{"formula": "PdSe2", "case": "(11-20) film, about 8 Å thick, with Pt for the outermost Pd", "xc": "DFT (PBEsol)", "D(E) averaged from about 0.2 eV below to about 0.2 eV above EF [states/eV per atom]": 0.666}
{"formula": "intermetallic Ta5W6Mo", "sg": "Immm", "case": "(001) slab, 6.8 Å thick", "xc": "DFT (PBEsol)", "work function φ [eV]": 4.84}
{"formula": "intermetallic RhCoZnGa", "sg": "F-43m", "case": "Rh_{Co}⁰ defect, 32-atom supercell, elemental reference states", "xc": "DFT (r2SCAN)", "defect formation energy [eV]": -1.23}
{"formula": "TaAsO5", "sg": "P4/n", "case": "(100) surface, 10.0 Å film", "xc": "DFT (PBEsol)", "surface energy σ [J/m²]": 1.21}
{"formula": "intermetallic YAu", "sg": "Cmcm", "case": "(100) slab, 5.5 Å thick", "xc": "r2SCAN+SOC", "calculated band gap [eV]": 0.00}
{"formula": "La2Pd6B (lanthanum palladium boride)", "sg": "R-3m", "case": "(0001) slab, 20.5 Å thick", "xc": "DFT (r2SCAN)", "average nearest-neighbor distance [angstrom]": 2.349, "geometric slab thickness excluding atomic radii [angstrom]": 18.60, "smallest interatomic separation [angstrom]": 2.131}
{"formula": "SrRuNiO6", "sg": "P312", "xc": "TM", "D(E) averaged from about 0.4 eV below to about 0.4 eV above EF [states/eV per atom]": 0.378, "degree of spin polarisation around EF [%]": 65.12, "max. atomic spin moment ms [Bohr magnetons]": 1.209}
{"formula": "MgAl2SnO6 (magnesium aluminum tin oxide)", "sg": "R3", "xc": "rSCAN", "remark": "doubtful: it includes the strain energy of another functional's geometry", "formation enthalpy [eV per atom]": -2.78}
{"formula": "LuScS2Br2", "case": "Te_{Br} defect (next to 2 Lu) in a sheet, 1 in every 12 substituted", "xc": "hybrid DFT (HSE06)", "cell length a [angstrom]": 3.876, "cell length b [angstrom]": 5.183, "separation of the outermost nuclei along the surface normal [angstrom]": 6.326, "average distance from the dopant site to its 2 nearest neighbors [angstrom]": 3.034, "relative change in area per atom [%]": 0.350}
{"formula": "GdP5", "sg": "P21/m", "case": "(001) surface, 15.5 Å film", "xc": "hybrid DFT (HSE06)", "remark": "doubtful: the cells may differ in a second way, such as a distortion that only some of them made, so their differences needn't come from the stated change", "calculated band gap [eV]": 0.44}
{"formula": "ScSbO4", "sg": "I41md", "case": "neutral Sc vacancy, 24-atom cell", "xc": "DFT (r2SCAN)", "mean outward relaxation of the nearest neighbours around the defect [angstrom]": 0.081, "maximum host-atom displacement Δr_max [angstrom]": 0.320}
{"formula": "BaMg2AsBi", "sg": "Cm", "xc": "DFT (PBEsol)", "calculated band gap [eV]": 0.55}